Simulation summary

ordered TiTa0.5Nb0.5C2(110) (P4mm), film 6.6 angstroms in thickness by DFT-HSE06 -> workfunction 3.73 eV